Compound & Space group & System & Theory & Remark & Result \\
\hline
amorphous In-Ga-Zn-O (In:Ga:Zn = 1:3:6) & - & interstitial H (charge 0; as H on metal; nearest metals Zn at 1.8 Å, Zn at 1.8 Å, Zn at 2.1 Å, Zn at 2.4 Å and Ga at 3.0 Å) & r²SCAN & not checked against measurements; a learned potential made the glass; the structure isn't a minimum in HSE06; this form is never the stable one in HSE06 & In, Ga and H hyperfine-induced ESR width (SD of the full spectrum about its centre) 11.6 mT; RMS field spread σ$_{B}$ of the whole In, Ga and H EPR hyperfine pattern about its center of gravity (largest single-nucleus contribution excluded) 5.5 mT; spin participation ratio (as a fraction of a cell of about 150 atoms) 0.077 \\
ligand detachment step [Al(CH$_{3}$CH(CH$_{2}$)CH$_{3}$)(Me-amd)]_ad → [Al(CH$_{3}$CH(CH$_{2}$)CH$_{3}$)]_ad + [Me-amd]_ad on the Al/Sc-terminated Al$_{3}$Sc(111) slab & - & Me-amd: N,N'-dimethylacetamidinate & optB88-vdW//rev-vdW-DF2 & the same calculation in rev-vdW-DF2 missed its lab check; DFT didn't follow the whole path & energy barrier for the surface reaction from the adsorbed initial state 0.40 eV \\
low-density amorphous structure of InGaZnO$_{4}$ at 5.24 grams per cubic centimetre & - & Ga atom (bonded to 4 O; 3.24 Å from the defect) at an O vacancy holding two H (charge 0; as two H on metals; the missing O was bonded to 1 In, 1 Ga and 1 Zn; nearest metals Ga at 1.7 Å, Zn at 1.8 Å, In at 2.7 Å, Zn at 2.8 Å and In at 3.5 Å) & LAK on r²SCAN geometries & such values missed their lab check; a learned potential made the glass; the sign means little, as η is near 1 & C_Q (e²qQ/h) of ⁷¹Ga -11.5 MHz \\
β-Ga$_{2}$O$_{3}$ & - & hydrogen replacing oxygen, 3-fold O site (bonded to 2 tetrahedral Ga), q = +1, without phonon–carrier scattering, defect density 1e20 cm⁻³ & HSE06 (partly with r²SCAN force constants) + T-matrix and Boltzmann transport & the same calculation in r2SCAN missed its lab check on dopants that give free carriers; the defect's scattering is probably a little low; the longest shear waves are probably too slow & average phonon-defect relaxation rate 1/τ at 1 THz, force-constant change only 0.18 ns⁻¹ \\
aqueous [Ru(NH3)(H2O)5]³⁺ & - & octahedral, doublet & B3LYP-D4/C-PCM with 12 explicit outer waters & - & d$_{av}$(Ru–N$_{ammine}$) 2.086 angstrom; mean bond length ⟨Ru–O$_{w}$⟩ 2.061 angstrom; number of solute–outer water hydrogen bonds with the solute as donor 11; hydrogen-bond number N$_{HB}$ (donor: outer waters, acceptor: solute) 1 \\
the gas-phase reaction Ir(CO)3(NO) → Ir(CO)3 + NO & - & - & ωB97M-V//PBE0-D3(BJ) & not checked against measurements; unsure, as CCSD(T) disagrees & bond dissociation enthalpy at 298 K 154.6 kJ/mol; ΔG$_{r}$ at 298 K and 1 bar 101 kJ/mol; ΔG$_{r}$ at 500 K and 1 bar 64 kJ/mol; ΔG$_{r}$ at 700 K and 1 bar 27 kJ/mol \\
α-quartz SiO2 & P3221 & Re on Si's site, net spin 4 μB at charge -1 and 3 μB at charge -2, in a metastable form at charge -2 & r²SCAN & the spin is unsure; a lower electronic state was found; such energies were too low in their lab check & vertical defect-to-conduction-band transition energy, initial charge -2 3.08 eV; photon energy of vertical emission on hole capture at charge -2, if radiative 3.52 eV \\
amorphous InGaZnO$_{4}$ capped with amorphous SiO$_{2}$ & - & Si atom (bonded to 4 O at 1.57 to 1.70 Å; 2.1 Å from the defect's centre; 1.2 Å into the amorphous SiO2 from the interface) at an O vacancy with added 2 H (charge +4; 0.8 Å into the amorphous SiO2 from the interface) in a stack & HSE06 ΔSCF & atoms' shifts narrowly missed their lab check; one small model of the interface; includes a wider rearrangement of the stack; the passivant doesn't stay bonded at the defect; the frozen core made Si's shifts 12% too large in test molecules & Si 2p BE shift (reference: mean peak position inside the amorphous SiO$_{2}$, defect absent) 1.20 eV \\
BF$_{2}$/Rh(211) & - & - & optB88-vdW//rev-vdW-DF2 & the same calculation in rev-vdW-DF2 missed its lab check & reaction energy to form it from the gases HF, BH$_{3}$ and H$_{2}$ -3.75 eV \\
MoCl$_{5}$* → MoCl$_{4}$* + Cl* on Mo(110) already carrying 6.2 × 10¹⁴ O adatoms/cm² & - & A = 1.12 nm² & RPBE//rev-vdW-DF2 & the saddle has no imaginary mode on a rigid slab; the layer rearranges into a higher form than its reference, and a lower one may exist & E$_{TS}$ relative to the gas-phase reactant -2.99 eV \\
gaseous CuCl(CO)⁻ & - & doublet, anion of: carbonylchlorocopper & ωB97X-D3(BJ) & - & charge on the Cu atom from Hirshfeld population analysis (HPA) 0.11 e; charge on the Cl atom from Hirshfeld population analysis (HPA) -0.56 e; Hirshfeld charge on the CO ligand -0.56 e; integrated spin density on the Cu atom (Hirshfeld partitioning) 0.22; integrated spin density on the Cl atom (Hirshfeld partitioning) 0.02; Hirshfeld ρ$_{s}$(CO ligand) 0.76 \\
wurtzite GaN with compensating vacancies on 2.08% of the cation sites and compensating vacancies on 2.08% of the N sites & - & stress-free, Ga47N47 cell, lowest unconstrained path found for polarization reversal in 48 formula units & HSE06 on r²SCAN+rVV10 geometries & not checked against measurements & activation barrier for ferroelectric switching 94.0 meV per formula unit \\
tetragonal polymorph of HfO$_{2}$ (P42/nmc) & - & epitaxially strained to the (101) plane of the polar phase at +2% biaxial strain, in its own lowest-energy orientation & r²SCAN & the same calculation in r2SCAN+rVV10 missed its lab check; the tetragonal cell is distorted, and is tetragonal only on average & energy relative to the polar o-phase (Pca2_1) film 55.3 meV per formula unit \\
bare (0001) face of ruthenium & - & pentakis(dimethylamido)tantalum adsorbed on a full inhibitor layer of acetylacetone (enol) (bound by Hacac → C5H7O2* + ½ H2; 2.5 per nm²), less one molecule per cell,, supercell area of 1.57 nm² & rev-vdW-DF2//r²SCAN+rVV10 & not checked against measurements & molecular E$_{ads}$, negative for exothermic adsorption -0.93 eV \\
amorphous Si3N4 with 4.3 NH2 and 4.3 NH per nm² & - & SiH3Cl adsorbed, 1.16 nm² cell & ωB97M-V//r²SCAN+rVV10 & not checked against measurements; one patch of a glass that a learned potential made; the slab has a lower form & molecular E$_{ads}$, negative for exothermic adsorption -0.89 eV \\
3C-SiC & F-43m & Al on C's site & r²SCAN & - & QTAIM charge of the Al atom with the defect in the +5 charge state 2.04 e; QTAIM charge of the Al atom with the defect in the +4 charge state 2.17 e; QTAIM charge of the Al atom with the defect in the +3 charge state 2.25 e; QTAIM charge of the Al atom with the defect in the +1 charge state 1.92 e; QTAIM charge of the Al atom with the defect in the 0 charge state 1.99 e; QTAIM charge of the Al atom with the defect in the -1 charge state 2.06 e \\
H-terminated Si(110) (one H per top-layer Si atom) & - & reaction Si-H* + Si2H6 → Si-SiH3* + SiH4, supercell area of 1.25 nm² & HSE06-D3(BJ)//r²SCAN+rVV10 & not checked against measurements & energy change of reaction from isolated reactants to adsorbed products -0.53 eV; reaction energy to the fully separated products, referenced to the separated reactants -0.31 eV; desorption energy E$_{des}$ of the gas-phase product 0.23 eV \\
Al$_{0.75}$Sc$_{0.25}$N (wurtzite), Hf content 6.25% of cation sites, compensating cation vacancies 2.08% of cation sites & - & (0001) layer biaxially strained by -1%, one quasi-random Al$_{32}$Sc$_{12}$Hf$_{3}$N$_{48}$ structure, one polar domain & GGA-PBEsol & not checked against measurements & C11 295 GPa; C12 157 GPa; C13 127 GPa; C33 208 GPa; C44 94 GPa \\
interstitial O in amorphous In-Ga-Zn oxide (In:Ga:Zn = 1:4:1) & - & at a site where it rests at charge 0 as a peroxide ion, with O bonded to In at 2.19 Å, In at 2.19 Å, and O bonded to Ga at 1.87 Å, In at 2.27 Å & HSE & a learned potential made the glass; not checked against measurements, and a related check on crystals missed; one site in one model; includes a lasting rearrangement of the glass & transition level ε(-2/0) measured from the VBM 1.42 eV \\
*Ir(CH$_{2}$CHCH$_{2}$)$_{3}$ + *H → *Ir(CH$_{2}$CHCH$_{2}$)$_{2}$ + *CH$_{3}$CHCH$_{2}$ on the mixed Al/Ir-terminated IrAl(110) surface & - & - & harmonic transition-state theory on RPBE//rev-vdW-DF2 & a bond is so stretched that an adsorbate may be little more than its pieces; only an estimate, as no saddle converged & lg(k$_{rev}$/s⁻¹) at 300 °C, site-normalised, unit coverages -10.6 \\
marcasite-type CuSe$_{2}$ & - & r2SCAN-optimized geometry with lattice parameters c < a < b & r²SCAN + spin-orbit coupling + Boltzmann transport with a constant mean free path & the same calculation in r2SCAN missed its lab check & apparent carrier conc. n$_{Hall}$ at 295 K (from magnitude of avg. R$_{H}$) 3.13 ×10²² cm⁻³; μ$_{H}$(295 K) per nm of mean free path 1.45 cm²/Vs \\
the reaction SiH3OCH(CH3)2* → SiH2OCH(CH3)2* + H* on Si-terminated C49-TiSi2(021) (axes a < c < b) & - & - & optB88-vdW//rev-vdW-DF2 & the same calculation in rev-vdW-DF2 missed its lab check; the barrier may be too low, as DFT didn't follow the whole path & energy barrier for the surface reaction from the adsorbed initial state 0.25 eV; E$_{TS}$ relative to the gas-phase reactant -0.42 eV \\
Zn substituting for Si at the (112)[1-10] symmetric tilt grain boundary in C11b MoSi2 & - & 4.89 solute atoms per nm² & PBEsol + Landauer transport & the same calculation in r2SCAN missed its lab check on pure metals' clean boundaries; may not be converged; sensitive to the cell, as the crystal has few channels & change in specific resistance relative to the clean grain boundary 7.3 fΩ m²; specific resistance (resistance × area) 21.0 fΩ m²; mean electron reflectivity 75.2 %; Landauer G/A 0.03580 ×10¹⁵ S/m² \\
amorphous In2O3 & - & O atom (bonded to 3 In; 2.96 Å from the defect) at interstitial H (charge +1; as a hydroxyl; nearest metals In at 2.9 Å, In at 2.9 Å, In at 2.9 Å, In at 3.1 Å and In at 3.1 Å) & HSE06 on r²SCAN geometries & such values missed their lab check; a learned potential made the glass & NQCC C_Q for ¹⁷O 6.15 MHz \\